ordered Cs0.5K0.5CdAs (space group P-3m1); HSE06; volume: 32.9 Å³ per atom
ordered Ba0.25Sr0.75S0.25Se0.75 (space group Pmmm); PBEsol; volume: 30.3 Å³ per atom
KMgSbCl6 (space group P312); r2SCAN (remark: doubtful); hole mass (harmonic mean over directions): 8.037 m_e
Ga5Al3N7P (space group P3m1); MACE-MPA-0 (machine-learned potential); bulk modulus: 137 GPa